1. Ti₃C₂O (C2/m), neutral Ti monovacancy (VTi) (site 1 of 2), 36-site supercell: r2SCAN+D3(BJ) mean density of states in a window of roughly ±0.4 eV centred on E_F 0.280 states/eV per atom
2. WMoP₂Sb₂ (Cm), Te dopant on a Sb site (TeSb) (next to 1 Mo, 1 P and 2 W), x_Te = 8.33%: r²SCAN mean density of states in a window of roughly ±0.4 eV centred on E_F 0.242 states/eV per atom
3. φ-AgIn₂ (I4/mcm): EV93 (remark: doubtful) mean density of states in a window of roughly ±0.4 eV centred on E_F 0.362 states/eV per atom
4. Heusler-type trimanganese silicide, Cu dopant on a Si site (CuSi), 1 of 8 replaced: r2SCAN+rVV10 (remark: doubtful: the cells may be in different spin or electronic states, so their differences needn't come from the stated change) mean density of states in a window of roughly ±0.4 eV centred on E_F 0.670 states/eV per atom, spin polarization around the Fermi energy -22.89 %, total spin moment per cell 69.48 μB, largest single-site spin moment (m_max) 3.274 μB
5. hafnium tantalum niobium carbide Hf₂Ta₄NbC₇ (I4mm): TPSS mean density of states in a window of roughly ±0.4 eV centred on E_F 0.291 states/eV per atom
6. Pt₂Al₃ intermetallic (P-3m1), Nb dopant on an Al site (NbAl) (6-fold site), 1 of 18 replaced: r2SCAN-L mean density of states in a window of roughly ±0.4 eV centred on E_F 0.269 states/eV per atom
7. hafnium tungsten titanium oxide HfWTi₂O₈ (P-4m2), N dopant on an O site (NO) (next to 1 Ti and 2 W), x_N = 12.5%: WC mean density of states in a window of roughly ±0.4 eV centred on E_F 0.378 states/eV per atom
8. Ag8Cu8PO11 (C222): DFT-LDA mean density of states in a window of roughly ±0.4 eV centred on E_F 0.319 states/eV per atom
9. titanium silver sulfide Ti₃AgS₆ (P-31c): r2SCAN+SOC mean density of states in a window of roughly ±0.4 eV centred on E_F 0.460 states/eV per atom
10. barium palladium nitride Ba₆PdN (C2/m), Pb dopant on a Pd site (PbPd), x_Pb = 25%: r2SCAN+rVV10 mean density of states in a window of roughly ±0.4 eV centred on E_F 0.974 states/eV per atom
11. Sr₂Rh₃Zn intermetallic (R-3m): GGA-PBEsol mean density of states in a window of roughly ±0.4 eV centred on E_F 0.912 states/eV per atom
12. Ga₃AlN₃As (Cm), Zn dopant on an Al site (ZnAl) (site 1 of 2), 1 of 4 replaced: r²SCAN mean density of states in a window of roughly ±0.4 eV centred on E_F 0.047 states/eV per atom